- Mo₅Ta₂Ti in I4/mmm, #139: DFT (LDA) (remark: doubtful: the average over energy may be far from the value at the Fermi level itself, and can even change the other way) density of states N(E) averaged over approximately E_F ± 0.2 eV 0.762 states/eV per atom
- AgSi in P2₁/m, #11, in the MgSi lattice: r2SCAN+D3(BJ) density of states N(E) averaged over approximately E_F ± 0.2 eV 0.199 states/eV per atom, Fermi velocity averaged over the Fermi surface 9.525 10⁵ m/s
- PtPdW in Cmcm, #63, (100) plane strained biaxially by +3.6%: HSEsol density of states N(E) averaged over approximately E_F ± 0.2 eV 0.499 states/eV per atom, energy relative to the unstrained structure 70.16 meV per atom, average of the two in-plane principal stresses (tension taken as positive) 20.20 GPa
- WTaSSe₃ in P3m1, #156: DFT (LDA) density of states N(E) averaged over approximately E_F ± 0.2 eV 0.462 states/eV per atom
- Ag₈TiSc in P4/m, #83: r2SCAN+SOC density of states N(E) averaged over approximately E_F ± 0.2 eV 0.289 states/eV per atom
- 1T-vanadium(IV) selenide in P3̄m1, #164, (0001) plane strained biaxially by -1.6%: HSE06+D3(BJ) density of states N(E) averaged over approximately E_F ± 0.2 eV 0.107 states/eV per atom, spin polarization near E_F 38.15 %, maximum spin magnetic moment on a single atom 1.409 μ_B
- RhMn₂B₂ in Cmmm, #65: DFT (LDA) density of states N(E) averaged over approximately E_F ± 0.2 eV 0.876 states/eV per atom, spin polarization near E_F 3.09 %, maximum spin magnetic moment on a single atom 2.237 μ_B
- Ru₃WMo₄ in I4/mmm, #139, in the Ta₄WRu₃ lattice: HSEsol density of states N(E) averaged over approximately E_F ± 0.2 eV 0.933 states/eV per atom